DFT results

Crystal & Space group & Theory & Calculated smallest direct gap [eV] & Hole mass (harmonic mean over directions) [m_e] \\
\hline
CdGa$_2$N$_8$P$_2$Zn$_3$ & P1, No. 1 & HISS & 4.120 & 1.100 \\